DFT results

Nb2HfCN2 [P3m1] was studied in GGA-PBE (remark: doubtful: it includes the strain energy of another functional's geometry), where its formation enthalpy equals -1.13 eV atom⁻¹.
TiNi [P4/nmm] was studied in rSCAN, where its density of states at the Fermi level equals 1.076 states/eV per atom and its average Fermi velocity equals 2.137 10⁵ m/s.